solid C6H14S2Te (SMILES CC(C)S[Te]SC(C)C), crystalline molecular solid, P-1 symmetry, primitive-cell Z = 2 by rev-vdW-DF2 (remark: this method missed its lab check on differences between like compounds; melting and decomposition are ignored; this functional's sublimation energies depend on the pseudopotentials) → base-10 logarithm of the vapor pressure in Pa at 25 °C -2.3, base-10 logarithm of the vapor pressure in Pa at 75 °C 0.4, base-10 logarithm of the vapor pressure in Pa at 125 °C 2.3, base-10 logarithm of the vapor pressure in Pa at 175 °C 3.9, T_sub(P_vap = 1 Torr) 392 K